We ran HSE06 hybrid DFT on Tl2RbBr3 (No. 71) and found that its calculated band gap is 3.66 eV.
We ran HSE06 hybrid DFT on BaMn3As3 (P63/m) and found that its calculated band gap is 0.00 eV.
We ran HSE06 hybrid DFT on CoMnCaC2 (No. 119) and found that its calculated band gap is 0.00 eV.
We ran r2SCAN meta-GGA on ZnFe4N (No. 15) and found that its calculated band gap is 0.00 eV.